Mg in bcc Mo at the Σ = 3 symmetric tilt boundary, GB plane (112), rotation axis [1-10], optimal segregation site, A = 0.73 nm² per solute atom by r2SCAN meta-GGA => smallest Mg-Mo spacing around the Mg solute 2.72 Å, Mg solute charge from Bader analysis 1.55 e, Voronoi volume V_V of solute Mg 16.4 Å³